Calculated properties

1. kesterite Cu2ZnSnSe4, uniaxial strain ε = +2% along [110]: DFT (PBEsol) strain energy 1.938 meV per atom, uniaxial stress σ (positive in tension) 1.407 GPa
2. Ti2InN MAX phase, uniaxial strain ε = -0.75% along [11-20]: SevenNet-0 (machine-learned potential) strain energy 0.317 meV per atom, uniaxial stress σ (positive in tension) -0.935 GPa
3. YSc2AlN4 [I-4m2, #119], -1.5% (001) biaxial strain: PET-OMat-S (machine-learned potential) strain energy 6.417 meV per atom, average in-plane stress (tensile positive) -5.977 GPa
4. cubic WO3, +2% (110) biaxial strain: DFT (PBE) strain energy 13.56 meV per atom, average in-plane stress (tensile positive) 7.996 GPa
5. ilmenite-type MgGeO3, uniaxial strain ε = +0.75% along [11-20]: PET-MAD-S 1.6 (machine-learned potential) strain energy 0.506 meV per atom, uniaxial stress σ (positive in tension) 2.258 GPa
6. Ta2Nb3C2N3 [Amm2, #38], +1% (001) biaxial strain: PET-MAD-S 1.6 (machine-learned potential) strain energy 4.489 meV per atom, average in-plane stress (tensile positive) 6.220 GPa
7. BiSbSeTe2, free-standing 2D crystal, ε_biax = -1% in plane: PET-OMAD-S (machine-learned potential) strain energy 1.250 meV per atom, mean in-plane 2D stress (positive = tensile) -0.663 N/m
8. Cs2PtC2 [P-3m1, #164], (10-10) plane strained biaxially by -2.25%, remaining dimensions unchanged: DFT (PBE) strain energy 16.57 meV per atom, average in-plane stress (tensile positive) -4.013 GPa